Formula & Symmetry & System & Method & Result \\
\hline
Mo2GaC MAX phase & P63/mmc & (10-10) surface, 7.9 Å film & DFT-HSE06 & density of states within about 0.2 eV of the Fermi level 0.547 states/eV per atom \\
Mn$_{2}$TiCrTe$_{6}$ & R3, no. 146 & - & DFT-r2SCAN & lattice constant a 7.024 Å; lattice constant c 18.35 Å \\